{"compound": "ordered SrTe0.5Se0.5", "space_group": "R-3m", "method": "DFT (r2SCAN)", "magnetization M [μB/atom]": 0.0}
{"compound": "Na2CdGeS4", "space_group": "I-4", "method": "r2SCAN+rVV10", "magnetization M [μB/atom]": 0.0}
{"compound": "Hf4Ge2Si4SbTe", "space_group": "Amm2", "method": "DFT (r2SCAN)", "magnetization M [μB/atom]": 0.0}
{"compound": "Tl2TeO4", "space_group": "P42/mbc", "method": "DFT (r2SCAN)", "magnetization M [μB/atom]": 0.0}
{"compound": "La6TaO12 (lanthanum tantalum oxide)", "space_group": "R-3", "method": "DFT (r2SCAN)", "magnetization M [μB/atom]": 0.1}
{"compound": "MnRh3IrGa3 intermetallic", "space_group": "Fd-3m", "method": "DFT (r2SCAN)", "magnetization M [μB/atom]": 0.6}
{"compound": "GeSi5", "space_group": "Pbam", "method": "r2SCAN+rVV10", "magnetization M [μB/atom]": 0.0}
{"compound": "NiS2O7", "space_group": "P21/c", "method": "r2SCAN+U", "magnetization M [μB/atom]": 0.0}
{"compound": "Ba2Sr2Ni8V7MoO32", "space_group": "C2", "method": "r2SCAN+U", "magnetization M [μB/atom]": 0.0}
{"compound": "ZnIn2(P2S6)2", "space_group": "P2", "method": "r2SCAN+rVV10", "magnetization M [μB/atom]": 0.0}
{"compound": "K2Ti2Si2O", "space_group": "I4/mmm", "method": "DFT (r2SCAN)", "magnetization M [μB/atom]": 0.0}
{"compound": "MgGa2S4 (magnesium gallium sulfide)", "space_group": "R-3m", "method": "HSE06+D3", "magnetization M [μB/atom]": 0.0}